Computed values

[DFT (r2SCAN)] Al solute atom at the [1-10]-axis Σ11 symmetric tilt CSL boundary on the (332) plane of fcc Cu, replacing copper 3.6 Å from the grain-boundary plane, one solute atom for every 1.20 nm² (remark: this method missed its lab check): segregation energy relative to a substitutional site in bulk Cu (negative = favorable segregation) = -0.02 eV
[DFT (r2SCAN)] S at the coincidence interface of Cu(111) with Ti-terminated TiN(111), one solute atom per 0.66 nm², matched at 4:3 surface cells, rotated by 30°, TiN strained by -2.4% and -2.4% (remark: not checked against measurements; an idealized interface, with no sites tried inside the TiN): ΔE_seg for the most stable segregation site, bulk Cu substitutional reference (negative = attractive) = -1.16 eV
[DFT (r2SCAN)] phosphorus at the coincidence-lattice interface of copper (111) with the tantalum-terminated (0001) face of WC-type TaN, solute replacing the most compressed Cu atom, one per 0.66 nm², 4:3 surface-cell coincidence, 30° rotation, strain on TaN -0.6% and -0.6% (remark: not checked against measurements; an idealized interface, with no sites tried inside the TaN): segregation energy relative to a substitutional site in bulk Cu (negative = favorable segregation) = -0.02 eV